Task: estimate the WC result for Zr3Ni2PdAl3 [P-62m].
Answer: density of states within about 0.4 eV of the Fermi level 0.567 states/eV per atom